Simulation summary

Compound, Symmetry, Case, Theory, Result, experimental value
Sr2GeO4, I4/mmm, -, rigid-ion Morse (force field), Hill-averaged shear modulus G_H 61.79 GPa; Young's modulus E in the Hill approximation 160.0 GPa; Poisson's ratio (Hill) 0.295; polycrystalline longitudinal sound velocity 6.144 km s⁻¹; v_t (polycrystal) 3.313 km s⁻¹; θ_D from elastic constants 466.6 K, -
AuCuAgSn, Ama2, on the lattice of AuCuNiSn, DFT (r2SCAN), mean nearest-neighbour distance 2.675 angstrom; average Ag-site bond length (12 nearest neighbors) 2.783 angstrom, -
tetragonal BaF2, No. 129, -1.5% [110] uniaxial strain, r²SCAN+D3(BJ)-ATM+SOC, energy relative to the unstrained structure 0.618 meV atom⁻¹; uniaxial stress (tension positive) -0.752 GPa, -
tetragonal O2Si, No. 141, -, RPA@r²SCAN, heat of formation -2.87 eV/atom, "O2Si (phase not stated): formation enthalpy -910.9 kJ/mol, or -3.147 eV/atom (298 K)"